Crystal & Symmetry & Case & Theory & Vacuum work function [eV] \\
\hline
PtRb2S2(100) surface & Immm, No. 71 & 5.5 Å slab & PBE & 3.3 \\